First-principles data

At the HSE06 hybrid DFT level, AgPS (space group Pnma) (under 3 GPa pressure) shows a longest distance from Ag to its first shell of neighbours of 2.575 Å and a change in volume of -4.657 %.

At the r2SCAN meta-GGA level, Ag5Ni (space group Cmmm) (biaxial ε∥ = +0.75%, (001) plane) shows a longest distance from Ag to its first shell of neighbours of 2.970 Å and a strain normal to the (001) plane of -1.163 %.

At the r2SCAN meta-GGA level, AgNaSe4Y2 (space group P2/m) (under 1 GPa pressure) shows a longest distance from Ag to its first shell of neighbours of 2.950 Å and a change in volume of -1.881 %.